Q: What does BEEF-vdW give for germanium-site cobalt (Co_Ge) (6-fold site) in monoclinic CaGe2O5 (1 of 8 replaced)?
A: The net spin moment of the cell is 0.999 μB and the largest spin moment on one atom is 0.588 μB.

Q: What does AM05 give for antimony-site tin (Sn_Sb) in Y3Sb2S (space group P-3m1) (1 of 8 replaced)?
A: The density of states within about 0.4 eV of the Fermi level is 0.302 states/eV per atom.